tetragonal MgHg2CdTe4 (I-42m, tetragonal) | GW (G₀W₀@r2SCAN) | calculated smallest direct gap 1.29 eV | QP weight at the VBM 0.75 | spectral weight of the quasiparticle peak at the CBM 0.78 | bandgap calculated with spin–orbit coupling (SOC) 1.04 eV | calculated minimum vertical band gap in the presence of SOC 1.04 eV
triclinic C13H10Cl2N2PtS (P-1, triclinic) | r2SCAN+rVV10 | calculated smallest direct gap 1.59 eV | bandgap calculated with spin–orbit coupling (SOC) 1.55 eV
LaAsSe3 (Pnma) | DFT-HSE06 | calculated smallest direct gap 1.02 eV | bandgap calculated with spin–orbit coupling (SOC) 0.70 eV
Tl2CuNbS4 (Fddd) | DFT-HSE06 | calculated smallest direct gap 2.57 eV | bandgap calculated with spin–orbit coupling (SOC) 2.29 eV | calculated minimum vertical band gap in the presence of SOC 2.49 eV
orthorhombic CuNiF4 (Cmmm, orthorhombic) | DFT-HSE06 | calculated smallest direct gap 3.68 eV
Rb2CdZnP2 (P-6m2) | DFT-HSE06 | calculated smallest direct gap 0.91 eV | bandgap calculated with spin–orbit coupling (SOC) 0.89 eV
tetragonal Mg2AuInSe4 (I-42m, tetragonal) | DFT-HSE06 | calculated smallest direct gap 1.61 eV | bandgap calculated with spin–orbit coupling (SOC) 1.52 eV | calculated minimum vertical band gap in the presence of SOC 1.52 eV
trigonal K3InW2O9 (P-3m1, trigonal) | DFT-HSE06 | calculated smallest direct gap 3.77 eV | bandgap calculated with spin–orbit coupling (SOC) 3.53 eV | calculated minimum vertical band gap in the presence of SOC 3.67 eV
trigonal Cs3Sm(PO4)2 (P-3m1, trigonal) | DFT-HSE06 (remark: 4f levels left out) | calculated smallest direct gap 6.57 eV
rhombohedral K3Y3ZrSe8 (R-3m, rhombohedral) | DFT-HSE06 | calculated smallest direct gap 2.23 eV | bandgap calculated with spin–orbit coupling (SOC) 2.07 eV | calculated minimum vertical band gap in the presence of SOC 2.07 eV
C-type VP3O9 (Cc) | DFT-HSE06 | calculated smallest direct gap 3.33 eV
triclinic BaP8 (P-1, triclinic) | DFT-HSE06 | calculated smallest direct gap 1.81 eV | bandgap calculated with spin–orbit coupling (SOC) 1.44 eV
rhombohedral Hg3HfO2F6 (R-3m, rhombohedral) | DFT-HSE06 | calculated smallest direct gap 2.45 eV | bandgap calculated with spin–orbit coupling (SOC) 2.43 eV | calculated minimum vertical band gap in the presence of SOC 2.43 eV
rhombohedral TlSr2AtO6 (R3, rhombohedral) | DFT-r2SCAN | calculated smallest direct gap 1.90 eV | bandgap calculated with spin–orbit coupling (SOC) 0.94 eV | calculated minimum vertical band gap in the presence of SOC 1.68 eV
YbBiO2I (P21/m) | DFT-HSE06 | calculated smallest direct gap 1.21 eV | bandgap calculated with spin–orbit coupling (SOC) 0.55 eV | calculated minimum vertical band gap in the presence of SOC 0.55 eV
K2Zn2(SO4)3 (P213) | DFT-HSE06 | calculated smallest direct gap 6.89 eV | bandgap calculated with spin–orbit coupling (SOC) 6.85 eV
CuInI3Br (P1) | DFT-HSE06 | calculated smallest direct gap 2.45 eV | bandgap calculated with spin–orbit coupling (SOC) 2.25 eV | calculated minimum vertical band gap in the presence of SOC 2.25 eV
CoPt3O8 (R-3m) | DFT-HSE06 | calculated smallest direct gap 2.16 eV | bandgap calculated with spin–orbit coupling (SOC) 2.11 eV
triclinic C20H16Cl2O4S2 (P-1, triclinic) | DFT-HSE06 | calculated smallest direct gap 4.22 eV | bandgap calculated with spin–orbit coupling (SOC) 4.13 eV
monoclinic CsLuGeS3 (P21/m, monoclinic) | DFT-HSE06 | calculated smallest direct gap 1.86 eV | bandgap calculated with spin–orbit coupling (SOC) 1.75 eV
monoclinic CaSn5Te6 (C2/m, monoclinic) | r2SCAN+rVV10 | calculated smallest direct gap 0.50 eV | bandgap calculated with spin–orbit coupling (SOC) 0.33 eV
monoclinic Rb2CaNpTe4 (P2/m, monoclinic) | DFT-HSE06 | calculated smallest direct gap 1.46 eV
CaTi2O(PO4)2 (Pnma) | DFT-HSE06 | calculated smallest direct gap 2.26 eV
tetragonal GdTeCl (P4/nmm, tetragonal) | DFT-HSE06 | calculated smallest direct gap 1.13 eV | bandgap calculated with spin–orbit coupling (SOC) 0.87 eV
TlMnCl3 (Pnma) | DFT-HSE06 | calculated smallest direct gap 4.06 eV | bandgap calculated with spin–orbit coupling (SOC) 3.44 eV
triclinic C8H6O4 (P-1, triclinic) | DFT-HSE06 | calculated smallest direct gap 3.69 eV | bandgap calculated with spin–orbit coupling (SOC) 3.60 eV
Sr(BrO3)2·H2O (C2/c) | DFT-r2SCAN | calculated smallest direct gap 4.80 eV
tetragonal Rb2AmO4 (I4/mmm, tetragonal) | DFT-HSE06 | calculated smallest direct gap 1.97 eV
C26H36N4O8Zn (P-1) | DFT-HSE06 | calculated smallest direct gap 4.32 eV | bandgap calculated with spin–orbit coupling (SOC) 4.31 eV
trigonal CaZn2F6 (P-31m, trigonal) | GW (G₀W₀@r2SCAN) | calculated smallest direct gap 9.64 eV | QP weight at the VBM 0.81 | spectral weight of the quasiparticle peak at the CBM 0.88 | bandgap calculated with spin–orbit coupling (SOC) 9.29 eV | calculated minimum vertical band gap in the presence of SOC 9.63 eV
triclinic C9H20ClO3PV (P-1, triclinic) | DFT-HSE06 | calculated smallest direct gap 4.53 eV
orthorhombic Pb3O5 (Cmce, orthorhombic) | DFT-HSE06 | calculated smallest direct gap 1.93 eV | bandgap calculated with spin–orbit coupling (SOC) 1.96 eV | calculated minimum vertical band gap in the presence of SOC 1.96 eV